Simulation summary

| compound | symmetry | method | result |
|---|---|---|---|
| Fe4Si7Ge | Imm2 | DFT (r2SCAN) | mean interatomic distance between silicon and its 3 nearest neighbouring atoms 2.229 Å |
| SiGeC3 | Cm | DFT (r2SCAN) | mean interatomic distance between silicon and its 3 nearest neighbouring atoms 1.887 Å; mean interatomic distance between germanium and its 3 nearest neighbouring atoms 1.969 Å |